Calculated properties

Calculations on Rh5In3 (space group Cmmm) with r2SCAN yield a reflectance (450 nm) of 54 %, a reflectance (550 nm) of 56 %, a reflectance (633 nm) of 62 % and a reflectance (650 nm) of 62 %.